Simulation summary

HSE run on Na2ThF6 in P-31m, (11-20) slab, 5.6-Å-thick slab finished: ionization energy = 9.38 eV
vdW-DF run on VPt3S4Se4 in Pm, isolated sheet, thickness 1 layer (remark: doubtful) finished: ionization energy = 5.32 eV
HSE run on B3NPAs in Cm, (010) surface, 8.9 Å film finished: ionization energy = 5.93 eV
SOGGA run on β-RbCrCl3, (100) slab, 18.0-Å-thick slab (remark: not the ground state) finished: ionization energy = 3.38 eV
GGA-PBEsol run on InGaAsSb in Cm, (010) slab, 10.8-Å-thick slab finished: ionization energy = 4.72 eV
HSE run on ReSeTe, S substituting for Se (site 1 of 2) in a sheet, 1 in 12 (remark: doubtful) finished: ionization energy = 5.30 eV
HSEsol+SOC run on Cs2KInCl6 in Fm-3m, (110) slab, 7.7-Å-thick slab finished: ionization energy = 7.44 eV
r²SCAN run on CsKPdH4 in I-4m2, (100) slab, 6.1-Å-thick slab finished: ionization energy = 4.46 eV
r²SCAN run on Bi2S2Se in Immm, (010) slab, 11.1-Å-thick slab finished: ionization energy = 5.33 eV
HISS+SOC run on Ti2SnO6 in P-31m, (11-20) slab, 10.0-Å-thick slab finished: ionization energy = 9.26 eV
r²SCAN run on In2Al2S3Se, sheet finished: ionization energy = 6.46 eV
r²SCAN run on Ca2FeMoO6 in P21/c, (010) surface, 5.5 Å film finished: ionization energy = 3.19 eV
GGA-PBEsol run on ZnSe in Pmmn, (100) slab, 6.0-Å-thick slab finished: ionization energy = 5.89 eV; vs observed: ZnSe (phase not stated): ionisation energy 6.82 eV (photothreshold)
GGA-PBEsol run on alpha-AgVO3, (001) slab, 10.6-Å-thick slab finished: ionization energy = 6.97 eV
vdW-DF3-opt2 run on BaTiF6 in R-3m, (11-20) slab, 14.8-Å-thick slab finished: ionization energy = 9.28 eV
GGA-PBEsol run on scheelite-type SrZnF4, (001) slab, 5.8-Å-thick slab finished: ionization energy = 7.98 eV
GGA-PBEsol run on CsCaI3 in R-3c, (10-10) slab, 7.5-Å-thick slab finished: ionization energy = 5.83 eV
r²SCAN run on Pb2Cd2SnSe5 in R-3m, (11-20) slab, 4.2-Å-thick slab finished: ionization energy = 5.15 eV
MS1 run on LaAuS2 in Pmma, (001) slab, 17.3-Å-thick slab finished: ionization energy = 4.32 eV
r²SCAN run on BaMg2FeH8 in P-3m1, (10-10) slab, 7.8-Å-thick slab finished: ionization energy = 3.98 eV
HISS+SOC run on Sr2PdO4 in Pbam, (010) surface, 14.6 Å film finished: ionization energy = 5.48 eV
PBE0@PBE run on vacancy-ordered double perovskite Cs2SnBr6 in Fm-3m, (111) surface, 6.2 Å film finished: ionization energy = 7.54 eV
r²SCAN run on ordered Hf0.5Zr0.5O2 in I4_1/amd, (110) slab, 7.1-Å-thick slab finished: ionization energy = 5.48 eV
HSE06+D3(BJ) run on Sb6S4Se2Te3 in Cm, isolated sheet, 2L (remark: doubtful) finished: ionization energy = 4.93 eV
r²SCAN run on CuBiSF2 in Cmcm, (110) slab, 11.0-Å-thick slab finished: ionization energy = 5.59 eV
HSE run on SrLa2S2F4 in I4/mmm, (100) slab, 8.0-Å-thick slab finished: ionization energy = 5.56 eV
LDA run on LiC2HO2 in P-1, (110) slab, 8.9-Å-thick slab finished: ionization energy = 6.78 eV
rev-vdW-DF2 run on SnBiSbTe4 in P2/m, sheet, 1 layer finished: ionization energy = 5.14 eV
r²SCAN+D3(BJ)-ATM run on ZrS3 in P21/m, sheet, 2 layers finished: ionization energy = 6.29 eV
vdW-DF3-opt1 run on InGeI3 in Cmcm, (110) slab, 16.5-Å-thick slab finished: ionization energy = 5.78 eV
r²SCAN run on Pb4SnSSe4 in C2/m, (100) slab, 12.3-Å-thick slab finished: ionization energy = 4.81 eV
LDA run on PtS2Cl2 in C2/m, isolated sheet, 3L finished: ionization energy = 6.88 eV